gas-phase ligand-exchange reaction AlH(CH3)2 + AlCl3 → AlH(CH3)Cl + Al(CH3)Cl2 / ωB97X-D3(BJ) / length of the reacting Al–C bond in the first reactant: 1.95 Å / Al–C Mayer bond order in the first reactant (reacting bond): 1.06 / Al Hirshfeld charge (first reactant): 0.55 e / reacting Al-Cl bond distance in reactant 2: 2.07 Å / second-reactant Mayer bond order for the Al–Cl bond that undergoes reaction: 1.27 / Hirshfeld partial charge on the Al atom of the second reactant: 0.54 e
W(110) (clean surface), reaction Mo(NMe2)4 → Mo(NMe2)3* + NMe2* (Mo(NMe2)4 = tetrakis(dimethylamido)molybdenum) at a full inhibitor layer of acetylacetone (enol) (bound by Hacac → C5H7O2* + ½ H2; 2.7 per nm²), 1.48 nm² supercell / r2SCAN+rVV10 (remark: not checked against measurements; a structure isn't fully relaxed; from a constrained structure, not a true saddle; its electronic state is in doubt; the inhibitors move aside, over an unknown barrier) / saddle-point energy relative to the isolated reactants: 5.10 eV / transition-state energy relative to the adsorbed state: 5.83 eV / TS energy on the inhibited surface relative to that on the uninhibited surface, each at its best site: 9.91 eV
In-Ga-Zn oxide (amorphous, 4:2:3 metal atomic ratio), O atom (bonded to 2 In and 1 Zn; 2.97 Å from the defect) at an O vacancy (charge 0; the missing O was bonded to 1 In, 1 Ga and 1 Zn; nearest metals Ga at 1.5 Å, Zn at 1.6 Å, In at 2.1 Å, In at 3.2 Å and In at 3.4 Å) / r²SCAN (remark: not checked against measurements; a learned potential made the glass; with the core hole its sign may differ) / initial-state O 1s core-level shift (CLS) from the mean O binding energy in the defect-free film: 0.28 eV / ΔEB(O 1s, initial state) with respect to the same site in the defect-free cell: 0.20 eV
bare Ru(0001) surface relative to amorphous SiO2 with 4.1 OH nm⁻², initial uptake of tricarbonyl(trimethylenemethane)ruthenium after the inhibitor CF3COOH (100 Pa; a layer with a one-molecule gap in each cell wherever it stays), precursor gas at 10 Pa / transition-state theory on optB88-vdW//r2SCAN+rVV10 (no better than guessing on published processes) (remark: r2SCAN+rVV10 missed its lab check on sticking probabilities; first steps on ideal surfaces, not a film's selectivity; one patch of a glass that a learned potential made; the reference surface relaxed to a lower form; the slab has a lower form; this approach missed its lab check on selectivity) / log10 of the Ru(0001)/SiO2 uptake rate ratio at 150 °C: -24.5
amorphous Ta2O5 with 4.7×10¹⁴ OH/cm², reaction O-H* + Ru(EtCp)2 → O-Ru(EtCp)* + EtCpH (Ru(EtCp)2 = bis(ethylcyclopentadienyl)ruthenium) at a full inhibitor layer of butylphosphonic acid (bound by BuPO3H2 + OH* → PC4H10O3* + H2O; 4.7 per nm²), less one molecule per cell,, 1.27 nm² supercell / rev-vdW-DF2//r2SCAN+rVV10 (remark: not checked against measurements; one patch of a glass that a learned potential made; the reference layer relaxed to a lower form; the slab has a lower form) / reaction energy before product desorption, relative to the separated reactants: 1.86 eV
amorphous In-Ga-Zn oxide (In:Ga:Zn = 1:3:6), O atom (neighbours Ga at 1.78 Å (which has 4 O), Zn at 1.91 Å (4 O), In at 2.08 Å (6 O)), defect-free, quenched sample 2, 1 eV broadening, energy scale calibrated to ZnO's measured peak / r2SCAN with a full core hole (remark: such values missed their lab check; a learned potential made the glass) / O K-edge XANES onset energy at σ = 0.25 Mb: 532.06 eV / O K-edge absorption centroid position in the 528–548 eV window: 538.74 eV / energy position of peak 1 of 2 in the O K-edge X-ray absorption near-edge structure: 533.8 eV / hν at the 2nd of 2 O K-edge absorption maxima: 541.0 eV
substrate-free Hf0.5Zr0.5O2 film 8 cation layers thick, cut parallel to the (-101) plane of the monoclinic P21/c crystal, Hf and Zr ordered in alternating planes, 1 × (O → 2 F) per face per 35 Å² surface cell / LDA on r2SCAN+rVV10 geometries (remark: not checked against measurements) / specific surface energy (mean of both faces, relative to the crystal and free HF and H2O at 0 K): 0.4 J m⁻² / E_form referenced to monoclinic P21/c bulk and free molecular HF and H2O at 0 K: 107.8 meV per cation / oxygen-to-fluorine substitution energy of the bare film per O replaced by 2 F (reactant HF, byproduct H2O, negative if favorable): -2.588 eV / magnitude of the vacuum potential step across the slab: 0.00 eV
InF3(01-12), reaction In* + 3 F* + 2 Sn(acac)2(g) → In vacancy + InF(acac)2(g) + 2 SnF(acac)(g) at a top In atom (originally bonded to 6 F), 1.17 nm² cell / ωB97M-V//r2SCAN+rVV10 (remark: r2SCAN+rVV10 missed its lab check on which materials etch) / ΔE_overall per atom removed: 3.17 eV
an N dangling bond (backed by two Si) near the interface of Si3N4 on Si(001), 1.6 Å into the amorphous Si3N4 from interface 1, total charge +1, reaction: among the atoms of N-H + H on an anion, a step that breaks Si-Si, N-H and N-H and forms Si-N, Si-H and N-H / r2SCAN + harmonic transition-state theory (remark: one path at one site in one model; a more direct path may be much lower; more than one step, with one saddle converged; only H's modes are counted; no tunnelling; not checked against measurements) / KIE (kH/kD) of the forward reaction at 125 °C: 7.6 / KIE (kH/kD) of the forward reaction at 400 °C: 3.2 / kinetic isotope effect on the reverse rate constant, kH/kD, at 125 °C: 3.9 / kinetic isotope effect on the reverse rate constant, kH/kD, at 400 °C: 2.3
L11 PtCu, monocrystalline with (0001) top facet, current flow along [11-20], zero surface specularity / r2SCAN + a Boltzmann size-effect model (remark: not checked against measurements; its bulk resistivity comes from a calculation that missed its lab check) / thin-film resistivity at 295 K and 5 nm thickness: 4.88 μΩ·cm / thin-film resistivity at 295 K and 10 nm thickness: 4.10 μΩ·cm / thin-film resistivity at 295 K and 20 nm thickness: 3.62 μΩ·cm
the reaction Cu(hfac)2* → Cu(CF3C(O)CC(CF3)O)(hfac)* + H* on Al-terminated θ-CuAl2(001) precovered with 2.7 CH3 per nm², 1.83 nm² cell, hfac: hexafluoroacetylacetonate / harmonic transition-state theory on RPBE//rev-vdW-DF2 (remark: the surface itself rearranges; it may split as it lands; the barrier may be too high, as the path starts above the reactants' lowest state; may be too fast, as any rise to the separated fragments isn't counted) / log10(k1/s⁻¹), forward step, T = 200 °C: -14.2 / log10(k1/s⁻¹), forward step, T = 300 °C: -9.4 / log10(k1/s⁻¹), forward step, T = 400 °C: -6.0
pair of neutral Cs and Lu atoms in vacuum, vs. Ecm, classical scattering on the repulsive part of V(r), lowest state found / scalar-relativistic MP2 (remark: not checked against measurements; less sure, as one determinant describes the pair poorly) / elastic momentum-transfer cross section Qm at 100 eV: 5.93 Å² / elastic momentum-transfer cross section Qm at 300 eV: 3.72 Å² / elastic momentum-transfer cross section Qm at 1000 eV: 2.09 Å²
fluorine adatom on a clean copper (100) surface, coverage of 0.99 nm⁻² / RPBE (remark: the same calculation in r2SCAN+rVV10 missed its lab check) / electronic adsorption energy ΔE_ads, exothermic negative: -3.81 eV / energy of adsorption from half an isolated F2 molecule: -2.82 eV
fluorinated β-Ga2O3(010), with 11.6 F per nm², ligand transfer F* + BCl3 → Cl* + BFCl2, which hands Cl to a top Ga atom (originally bonded to 3 F and 2 O; already with 1 Cl in place of as many F), 1.37 nm² cell / HSE06-D3(BJ)//r2SCAN+rVV10 (remark: not checked against measurements; the surface is metastable, as it has a lower form) / pre-reaction adsorption energy, negative for a bound state: -1.25 eV
one Ga atom on a free-standing GaSe monolayer missing one Se atom from its upper face, adsorbed state for incidence from below / r2SCAN+rVV10 / q_Bader(Ga): 0.60 e / m_Hirshfeld(Ga): 0.01 Bohr magnetons / total magnetic moment: 1 Bohr magnetons / closest Ga–Se distance: 2.82 Å
H atom transfer from adsorbed COOH to the Si-terminated Mo3Si(110) surface, leaving CO2* / optB88-vdW//rev-vdW-DF2 (remark: the same calculation in rev-vdW-DF2 missed its lab check) / transition-state energy relative to the adsorbed reactant: 0.95 eV
bare Mo(110) versus amorphous Si3N4 with 4.3 NH2 and 4.3 NH per nm², initial uptake of tricarbonyl(cycloheptatriene)molybdenum after the inhibitor acetylacetone (enol) (100 Pa; a layer with a one-molecule gap in each cell wherever it stays), precursor gas at 10 Pa / transition-state theory on optB88-vdW//r2SCAN+rVV10 (no better than guessing on published processes) (remark: r2SCAN+rVV10 missed its lab check on sticking probabilities; first steps on ideal surfaces, not a film's selectivity; one patch of a glass that a learned potential made; the limits are for a further step that takes 1 s or no time; the slab has a lower form; this approach missed its lab check on selectivity; uptake on Mo(110) is rough) / lower limit of log10 r_uptake(Mo(110)) − log10 r_uptake(Si3N4) at 150 °C: 2.9 / lower limit of log10 r_uptake(Mo(110)) − log10 r_uptake(Si3N4) at 250 °C: -0.8 / lower limit of log10 r_uptake(Mo(110)) − log10 r_uptake(Si3N4) at 350 °C: -3.2 / upper limit of the common logarithm of the uptake rate on Mo(110) divided by that on Si3N4, 150 °C: 12.0 / upper limit of the common logarithm of the uptake rate on Mo(110) divided by that on Si3N4, 250 °C: 10.6 / upper limit of the common logarithm of the uptake rate on Mo(110) divided by that on Si3N4, 350 °C: 9.4
HfSiO4 (I41/amd), Ge on Hf's site, charge -1, spin 1/2, about C2v symmetry, nucleus: Si with 4 O at 1.62 to 1.63 Å, 3.5 Å from the atom with the most spin, mean of 2 alike / DD-PBE0 on HSE06 geometries (remark: this charge is never the stable one) / Voronoi atomic spin population ρ: 0.006 electrons
the aqueous equilibrium [MoO3(OH)]⁻ + C6H6O ⇌ [MoO3(C6H5O)]⁻ + H2O, ligand, in any protonation state: phenolate / r2SCAN-D4/SMD//B3LYP-D4 with no outer waters (remark: not checked against measurements, and ωB97M-V/SMD's mean absolute error on binding constants is 8.1 log units) / base-10 logarithm of the equilibrium constant at 25 °C: -2.1
amorphous In-Ga-Zn oxide (In:Ga:Zn = 2:1:1), In atom (bonded to 5 O; 3.79 Å from the defect) at interstitial H (charge -1; as a hydroxyl; nearest metals Ga at 2.4 Å, In at 2.7 Å, In at 2.7 Å, In at 2.8 Å and In at 2.8 Å) / HSE06 on r2SCAN geometries (remark: such values missed their lab check, which had only other elements; a learned potential made the glass; metals trap two of the electrons, and in HSE06 such forms are almost never as stable as charge +1) / ¹¹⁵In NMR quadrupolar coupling parameter C_Q: 261 MHz
4H-SiC (P63mc), Cu on Si's site, on the hexagonal site of Si, net spin 2 μB at charge -1 and 1 μB at charge -2 / DD-r2SCAN (remark: such values missed their lab check) / Eem^vert (e⁻ capture, initial q = -1): 1.17 eV / vertical photoionisation energy for electron release from charge state -2: 1.73 eV / vertical transition energy for radiative hole capture, initial charge state -2: 1.77 eV / vertical excitation energy from the VBM to the defect level, initial charge state -1: 2.33 eV
bond cleavage in MoO(NH2)* yielding Mo(NH2)* and O* on the Mo/N-terminated (001) facet of β-phase Mo2N / optB88-vdW//rev-vdW-DF2 (remark: this method puts whole depositions too far uphill) / ΔE_rxn (species adsorbed separately): 1.49 eV
bare Mo(110) slab, O atom (in CO; bonded to C, and to 2 Mo of the surface; one of 2 alike) of the adsorbed product of the step Co(C5H5)(CO)* → Co(C5H5)* + CO* (earlier: CoCp(CO)2 dissociates at its bond to CO), surface coverage 0.89 nm⁻² / PBEsol ΔSCF on r2SCAN+rVV10 geometries (remark: not checked against measurements; the product may have lower forms) / core-level O 1s binding-energy shift (relative to O bonded to C in gaseous CoCp(CO)2, after adding the adsorbate-free surface's work function): -2.56 eV
gas-phase dissociative ionization e⁻ + WF5(NHMe) → WF5 + NHMe⁺ (rearranged) + 2 e⁻ / ωB97M-V//ωB97X-D3(BJ) (remark: not checked against measurements) / thermochemical threshold at 0 K: 9.07 eV